DFT (r2SCAN) run on SrAgIn₂ (R3m, no. 160) finished: width of the energy range where the principal components of Re ε differ in sign = 0.00 eV, average interband ε₂ between 800 and 2500 nm = 24
hybrid DFT (HSE06) run on LuBiO₃ (R3c, no. 161) finished: calculated minimum direct band gap = 4.45 eV, calculated E_gap with SO coupling = 3.80 eV, calculated SOC-corrected minimum direct gap = 3.93 eV
DFT (r2SCAN) run on Ba₃Pt₄In₂Ga₂ (P3̄m1, no. 164) finished: ε″ (interband, 3 eV) = 8.4, ε″ (interband, 5 eV) = 4.4
r2SCAN+rVV10 run on KAuZrSe3 (P21/m) finished: size of the Zr NMR quadrupolar coupling CQ = 20.3 MHz, Zr NQR frequency ν_NQR (highest line) = 5.83 MHz
r2SCAN+rVV10 run on C₆H₆ClN₃O₂ (Pc, no. 7) finished: average partial charge on carbon by Bader partitioning = 0.86 e, average partial charge on hydrogen by Bader partitioning = 0.22 e, average partial charge on oxygen by Bader partitioning = -1.19 e, average partial charge on nitrogen by Bader partitioning = -1.30 e, average partial charge on chlorine by Bader partitioning = -0.20 e
r2SCAN+rVV10 run on SrMg₅Bi₄ (P3̄m1, no. 164) finished: elastic constant C11 = 70.3 GPa, elastic constant C12 = 32.4 GPa, elastic constant C13 = 20.8 GPa, elastic constant C33 = 73.0 GPa, elastic constant C44 = 18.3 GPa, elastic constant C14 = -3.1 GPa
r2SCAN+U run on GdCu₃Mn₄O₁₂ (Im3̄, no. 204) finished: volume dependence of the magnetic moment, ∂ln m/∂ln V = 0.54, bulk modulus under hydrostatic loading = 218 GPa
DFT (r2SCAN) run on Na₃Mn₃CrSe₈ (R3̄m, no. 166) finished: resistivity × MFP, worst axis = 115 ×10⁻¹⁶ Ω m², spin polarization of the current = 100 %
r2SCAN+rVV10 run on KAgZrTeSe₂ (P2₁/m, no. 11) finished: Vzz at the K nucleus = -0.43 ×10²¹ V/m², EFG asymmetry (K) = 0.12, size of the K NMR quadrupolar coupling CQ = 0.622 MHz, K NQR frequency ν_NQR (highest line) = 0.312 MHz, Vzz at the Ag nucleus = 0.84 ×10²¹ V/m², EFG asymmetry (Ag) = 0.12
DFT (r2SCAN) run on Nd₂Zn₅Pb (Cmcm, no. 63) finished: ε″ (interband, 3 eV) = 18, ε″ (interband, 5 eV) = 7.6
hybrid DFT (HSE06) run on Ca2MgO2Br2 (I4/mmm) finished: calculated bandgap = 5.53 eV
r2SCAN+U run on CoO₂ (Pnnm, no. 58) finished: Vzz at the Co nucleus = -2.02 ×10²¹ V/m², EFG asymmetry (Co) = 0.89, size of the Co NMR quadrupolar coupling CQ = 20.5 MHz, Co NQR frequency ν_NQR (highest line) = 4.03 MHz, Vzz at the O nucleus = 2.76 ×10²¹ V/m², EFG asymmetry (O) = 0.13
DFT (r2SCAN) run on AgZn₂ (Cmcm, no. 63) finished: density of states at the Fermi energy = 0.23 per eV per atom
r2SCAN+U+rVV10 run on C₂H₇CoO₈P (P2₁/c, no. 14) finished: calculated minimum direct band gap = 3.79 eV
DFT (r2SCAN) run on Y₄Mg₃Ag (P4/mmm, no. 123) finished: μ_0M_s = 0.037 T, P(EF) = 2 %
DFT (r2SCAN) run on Ce₃Nd₄PmN₈ (R3̄m, no. 166) finished: average partial charge on cerium by Bader partitioning = 1.85 e, average partial charge on neodymium by Bader partitioning = 1.77 e, average partial charge on promethium by Bader partitioning = 1.80 e, average partial charge on nitrogen by Bader partitioning = -1.80 e
DFT (r2SCAN) run on BaIr₂In₃ (Cmcm, no. 63) finished: ε″ (interband, 0.5 eV) = 63, ε″ (interband, 0.75 eV) = 57, ε″ (interband, 1 eV) = 36, ε″ (interband, 1.25 eV) = 24, ε″ (interband, 1.5 eV) = 15, ε″ (interband, 2 eV) = 10
r2SCAN shifted to the HSE06 gap run on Ba₃B₂N₄ (Immm, no. 71) finished: real part of the refractive index for E ∥ a at 589 nm = 2.04, b-axis refractive index at 589 nm = 2.04, nc(589 nm) = 2.30
hybrid DFT (HSE06) run on Cs₄BeBi₂ (R3̄m, no. 166) finished: calculated minimum direct band gap = 1.43 eV, calculated E_gap with SO coupling = 0.95 eV, calculated SOC-corrected minimum direct gap = 0.95 eV
DFT (r2SCAN) run on Ra2EuWO6 (Fm-3m) finished: optical reflectivity R at 450 nm = 13 %, optical reflectivity R at 550 nm = 11 %, optical reflectivity R at 633 nm = 9 %, optical reflectivity R at 650 nm = 8 %
r2SCAN+rVV10 run on ordered CsBr₀.₈Cl₀.₂ (I4/mmm, no. 139) finished: energy above hull (E_hull) = 45 meV atom⁻¹, cohesive energy Ec = 3.18 eV atom⁻¹, crystallographic density Dx = 3.68 g/cc
DFT (r2SCAN) run on SmCoAsO (P4/nmm, no. 129) finished: ε″ (interband, 0.5 eV) = 4.4, ε″ (interband, 0.75 eV) = 2.4, ε″ (interband, 1 eV) = 4.6, ε″ (interband, 1.25 eV) = 5.9, ε″ (interband, 1.5 eV) = 9.5, ε″ (interband, 2 eV) = 9.5
DFT (r2SCAN) run on YNiZn (Pmma, no. 51) finished: 4d orbital population per Y atom (occupied states) = 2.4, Y 4d-band center vs. EF (occupied states) = -2.24 eV, 3d orbital population per Ni atom (occupied states) = 9.0, Ni 3d-band center vs. EF (occupied states) = -1.90 eV, 3d orbital population per Zn atom (occupied states) = 9.9, Zn 3d-band center vs. EF (occupied states) = -7.24 eV
r2SCAN+rVV10 run on InP₂S₆ (R3, no. 146) finished: Vzz at the In nucleus = -1.76 ×10²¹ V/m², EFG asymmetry (In) = 0.00, size of the In NMR quadrupolar coupling CQ = 32.8 MHz, In NQR frequency ν_NQR (highest line) = 5.47 MHz